Simulation summary

| Crystal | Space group | Theory | Remark | Magnetic moment [μB per atom] |
|---|---|---|---|---|
| Cu2BeGeTe4 | I-4 | HSE06+D3 | - | 0.0 |
| pyrite-type PdN$_2$ | - | DFT-r2SCAN | - | 0.0 |
| La$_4$BiTe$_3$ | I4/mmm | DFT-r2SCAN | - | 0.0 |
| hexagonal FeInO$_3$ | P6$_3$/mmc | r2SCAN+U | - | 0.0 |
| Ti$_6$ZnSn | Pm-3 | DFT-r2SCAN | - | 0.0 |
| orthorhombic Th2CuB10 | Pbam, orthorhombic | DFT-r2SCAN | - | 0.0 |
| TiMoN$_2$ | P-6m2 | DFT-r2SCAN | the magnetic order is undecided | 0.1 |
| CdI2-type ZrSe$_2$ | - | r2SCAN+rVV10 | - | 0.0 |